## NaCdInCl6 (P312, No. 149)
PBEsol results
bulk modulus B: 22 GPa